When the band of the Zr-Cl stretch of Cl bonded to Zr (one mode per cell) at the reacting site after the step Hf-O-H* + ZrCl4 → Hf-O-ZrCl3* + HCl (earlier: HfCl4 binds at O-H and loses Cl as HCl, then H2O replaces the grafted group's Cl with OH, releasing HCl (three times)) on low-cristobalite SiO₂(101) (single-silanol coverage: 4.9 nm⁻²) (1.6 nm² cell) is calculated with r²SCAN+rVV10 (remark: the product may have lower forms), the bond length averaged over the stretching bonds is 2.428 Å and the bond-projected interatomic force constant in Cartesian coordinates is 9.1 eV/Å².